Within optB88-vdW//rev-vdW-DF2, dissociation of adsorbed CHNH into CNH* and H* on Si-terminated t-WSi₂(112) (tetragonal) (remark: the same calculation in rev-vdW-DF2 missed its lab check; the surface itself rearranges; the barrier may be too low, as DFT didn't follow the whole path) is found to have a forward barrier Ea,fwd, referenced to the adsorbed reactant of 1.11 eV.
Within transition-state theory on HSE06-D3(BJ)//r2SCAN+rVV10, bis(cyclopentadienyl)dimethylhafnium adsorbed on a full inhibitor layer of (dimethylamino)trimethylsilane (bound by SiMe3(NMe2) + H* → SiC3H9* + C2H7N; 2.5 per nm²) on amorphous HfO₂ surface with an OH density of 6.7 nm⁻² (1.19 nm² cell) (remark: not checked against measurements; one patch of a glass that a learned potential made; with estimated vibrations) is found to have an activation energy of non-dissociative desorption at 250 °C (Arrhenius) of 0.76 eV, a log10 of the rate constant for non-dissociative desorption in s⁻¹ at 150 °C of 8.8, a log10 of the rate constant for non-dissociative desorption in s⁻¹ at 250 °C of 10.5 and a log10 of the rate constant for non-dissociative desorption in s⁻¹ at 350 °C of 11.7.